{"compound": "SrPtZn (010)", "space_group": "#62", "system": "8.9 Å film", "method": "HSE06", "remark": "doubtful", "N(E) within ~0.2 eV of EF [states/eV per atom]": 0.345}
{"compound": "AuAgSn2", "space_group": "P21/m", "method": "BEEF-vdW", "N(E) within ~0.2 eV of EF [states/eV per atom]": 0.407}